First-principles data

When the Al termination of CsCl-type NiAl(111) with atomic F adsorbed at a coverage of one atom per cell (128 Å² surface cell) is calculated with r²SCAN + Boltzmann transport (remark: this method missed its lab check on pure metals), the diffuse scattering fraction 1 - p (0 for specular scattering) is 0.739, the resistivity increase due to surface scattering times film thickness, per surface, for thick films is 11.67 μΩ cm nm, the effective diffuse-scattering area per defect is -4.6 Å² and the resistivity-thickness product increment from surface defects, per unit areal density (1 nm⁻²), referenced to the clean surface is -0.73 μΩ cm nm.

When an In atom (bonded to 6 O; 3.99 Å from the defect) at interstitial H (charge -1; as H on metal; nearest metals In at 1.8 Å, Zn at 2.3 Å, In at 2.8 Å, Zn at 3.0 Å and Zn at 3.1 Å) in amorphous In-Ga-Zn oxide (In:Ga:Zn = 4:2:3) is calculated with r2SCAN (remark: such values missed their lab check, which had only other elements; a learned potential made the glass; usually not the lowest form at this charge), the C_Q (e²qQ/h) of ¹¹⁵In is -128 MHz and the EFG asymmetry parameter η is 0.69.

We ran scalar-relativistic Hartree-Fock on the Be + Lu system (two neutral atoms in free space) (lowest electronic state found, relative to the separate atoms) (remark: not checked against measurements) and found that its pair potential V(r) at r = 1.6 Å is 5.388 eV, its pair potential V(r) at r = 1.8 Å is 2.884 eV, its pair potential V(r) at r = 2 Å is 1.259 eV, its pair potential V(r) at r = 2.2 Å is 0.429 eV and its pair potential V(r) at r = 2.4 Å is -0.058 eV.

When the reaction O-H* + HfCl4 → O-HfCl3* + HCl at a full inhibitor layer of aniline (bound by aniline + OH* → C6H6N* + H2O; 2.7 per nm²) on amorphous TiO<sub>2</sub> with 4.1×10¹⁴ OH/cm² (1.46 nm² cell, gas at 10 Pa) is calculated with transition-state theory on rev-vdW-DF2//r²SCAN+rVV10 (remark: not checked against measurements; from a constrained structure, not a true saddle; one patch of a glass that a learned potential made; with estimated vibrations), the log10 of net reaction events per site per second at 350 °C, disregarding competing reactions is 4.1.

We ran HSE06 on r²SCAN geometries on Bi interstitial in a-Si<sub>3</sub>N<sub>4</sub> (charge +1, Fermi level at mid-gap, mean over cells' lowest sites) (remark: not checked against measurements; a learned potential made the glass; the guest binds to a flaw of the glass in some cells) and found that its solution energy with a gas-phase Bi atom as reference is 1.33 eV.

We ran PBEsol (partly with r²SCAN force constants) + T-matrix and Boltzmann transport on a Cd dopant on a C site in zinc-blende silicon carbide (charge +4, no free-carrier scattering, 1e20 defects/cm³) (remark: the same calculation in r2SCAN missed its lab check on dopants that give free carriers; the defect's scattering is probably a little low; from a small supercell, whose images affect the defect strongly) and found that its κ<sub>L</sub> (300 K, boundary MFP 20 nm) is 27.4 W/mK, its κ<sub>L</sub> (300 K, boundary MFP 100 nm) is 59.1 W/mK and its κ<sub>L</sub> (300 K, boundary MFP 1000 nm) is 104 W/mK.

We ran PBEsol on r²SCAN+rVV10 geometries on Ti-site-substituted SrTiO<sub>3</sub> in the perovskite structure (1 Zr per 4 f.u.) ((001) film at +3% biaxial strain, space group P1, pseudocubic axes a ≤ b) (remark: not checked against measurements; for one orientation of the dopants; its symmetry isn't settled) and found that its mean Born dynamical charge of strontium in the a direction is 2.59 e, its average Born effective charge of Sr along the b axis is 2.59 e, its average Born effective charge of Sr along the c axis is 2.46 e, its mean Born dynamical charge of zirconium in the a direction is 6.28 e, its average Born effective charge of Zr along the b axis is 6.28 e and its average Born effective charge of Zr along the c axis is 6.43 e.

When the band of the Hf-O stretch of OH bonded to Hf (mixed with the bend of OH bonded to Hf; the 2nd highest in wavenumber of 3 such; one mode per cell) at the reacting site before the step Hf-O-H* + ZrCl4 → Hf-O-ZrCl3* + HCl (earlier: HfCl4 binds at O-H and loses Cl as HCl, then H2O replaces the grafted group's Cl with OH, releasing HCl (three times)) on hydroxylated α-cristobalite SiO<sub>2</sub>(101) (single silanols, 4.9 OH/nm²) (1.6 nm² cell) is calculated with r²SCAN+rVV10 (remark: not checked against measurements; less sure, as it couples to atoms that were held), the integrated IR absorption intensity per cell, polarised along the surface normal is 0.9 km/mol.

When a vacancy on the O sublattice in wurtzite zinc oxide (space group P6<sub>3</sub>mc, #186) (net spin 1 μB at charge +1 and 0 μB at charge 0) is calculated with HISS + one-dimensional multiphonon theory with HSE06 coupling (remark: one charge is never the lowest (negative U); from an extrapolated curve; near or past the s-wave limit, so it only shows fast capture; such values missed their lab check badly, and real capture can be far faster), the electron capture cross-section σ<sub>n</sub> at 300 K via direct multiphonon emission, defect charge q = +1 before capture is 3.3e-12 cm².

We ran r2SCAN on an Al dopant on a Ta site in trigonal Ta<sub>2</sub>N (ditantalum nitride) (space group P-31m, #162) (rich limits set by the pure elements or spontaneous vacancies, ignoring other compounds) (remark: not checked against measurements) and found that its E<sub>sol</sub>(Al), Ta-rich, μ_Al = E<sub>bulk</sub>(Al) is 1.38 eV and its E<sub>sol</sub>(Al), N-rich, μ_Al = E<sub>bulk</sub>(Al) is -0.17 eV.

We ran rev-vdW-DF2 on SF<sub>4</sub> on an initially clean (111) surface of CoSi<sub>2</sub>, topmost layers Si-Co-Si (coverage 0.91 per nm², intact) (remark: not checked against measurements; at best metastable, as a reacted form is lower in r2SCAN+rVV10) and found that its ΔE<sub>ads</sub> (negative means binding) is -0.25 eV.

We ran r²SCAN-D4//ωB97X-D3(BJ) on the gas-phase dissociative ionization e⁻ + NbCl4(SMe) → NbCl4⁺ + SMe + 2 e⁻ (remark: not checked against measurements) and found that its thermodynamic threshold (T = 0 K) is 9.79 eV.